First-principles data

crystal  space group  method  reflection dip wavelength λ$_{dip}$ [nm]  minimum reflectance of the dip [%]
HfCo$_3$B  Pm$\bar{3}$m  r²SCAN  620  48